First-principles data

According to SCAN+rVV10, CsAsF4 in C2, monoclinic (remark: doubtful: it includes the strain energy of another functional's geometry) has an E_f of -2.6 eV per atom.
At the PET-OMat-S (machine-learned potential) level, Ba4CuAuAs2 in P4/mmm, tetragonal shows an E_f of -0.8 eV per atom.